Cs2Cd2SnTe4 (space group #12) / mTASK / computed band gap 1.49 eV
Ba2Nb2O7 (space group #12), under 12 GPa / r2SCAN / density 6.045 g/cm³ / mean distance to the nearest neighbour 1.961 Å / shortest distance from O to its first shell of neighbours 1.816 Å / longest distance from O to its first shell of neighbours 2.008 Å / change in volume -29.98 %
MnAl (manganese aluminum) (space group #221), -1% isotropic strain within the (111) plane / PBEsol / magnetic moment 0.92 μB/atom
VGa (space group #65) / vdW-DF-cx / density of states within about 0.2 eV of the Fermi level 0.724 states/eV per atom / mean Fermi velocity 3.978 10⁵ m/s / shear modulus (Hill average) 59.90 GPa / Young's modulus (Hill average) 159.5 GPa / Poisson's ratio (Hill average) 0.332 / longitudinal speed of sound in a polycrystal 5.716 km/s
Nb3Ag2 (space group I4/mmm) / MACE-MPA-0 (machine-learned potential) (remark: without LO-TO splitting) / highest zone-center phonon 187 cm-1
InSb2Te (space group #2) / PBEsol / lowest optical phonon at the zone centre (negative if imaginary) 35.84 cm⁻¹
KNaN2Cl (space group #12) / PET-MAD-S 1.6 (machine-learned potential) / formation energy -0.95 eV/atom
TaNb3 (space group #129) / HSE06 / computed band gap 0.00 eV
Li2CaSnTe2Se2 (space group #42) / N12-SX / computed band gap 1.64 eV
La2LuScO6 (space group #187) / HSE06 / computed band gap 2.99 eV
Be2SSe (space group #122), under 8 GPa / r2SCAN / lowest optical phonon at the zone centre (negative if imaginary) 167.3 cm⁻¹ / mean electronic relative permittivity 5.418 / long-wavelength refractive index (mean over directions) 2.328 / birefringence (extraordinary less ordinary index) 0.000
Ag2CdSiTe4 (space group I-42m), on the lattice of Ag2ZnSiTe4 / r2SCAN / lowest optical phonon at the zone centre (negative if imaginary) 20.58 cm⁻¹
Cd4Zn2STe5 (space group #156) / PBEsol / elastic constant C33 82.46 GPa / elastic constant C44 13.85 GPa / Poisson's ratio (Hill average) 0.355 / longitudinal speed of sound in a polycrystal 3.354 km/s / transverse speed of sound in a polycrystal 1.590 km/s / elastic Debye temperature 170.4 K
PtAgCu3 (space group R3m) / r2SCAN / computed band gap 0.00 eV
eta-Ti3N2 (space group R-3m) / r²SCAN+rVV10 / formation energy -1.74 eV/atom
BaRh2Sn (space group #166), under uniaxial strain of -1.5% in the [0001] direction / PBEsol (remark: without LO-TO splitting) / highest zone-center phonon 215 cm-1